1. Sn₃In₂S₇ (P2₁/m, no. 11), (102) facet: DFT-r2SCAN valence band maximum below the vacuum level 5.45 eV